First-principles data

* ScCu2N2I (space group I-4m2), (100) face, thickness t = 6.1 Å: GGA-PBE electronic density of states near the Fermi level (within about 0.2 eV) 0.544 states/eV per atom
* SiGe5N8 (space group I-4): PET-OMAD-S+D3(BJ) (machine-learned potential) mean atomic volume 10.8 Å³ per atom
* lautite (CuAsS) (space group Pnma), (010) surface, 7.5 Å film: GGA-PBEsol mean distance to the closest neighbouring atom 2.231 Å, z_max − z_min of the slab's atomic positions 5.936 Å, minimum atomic pair distance r_min 2.189 Å
* AlB3N4, nanosheet: PBE+D3 (remark: doubtful: the cell and its end members may not have kept one structure) E_mix (reference: BN and AlN sheets of the same type) 256.2 meV atom⁻¹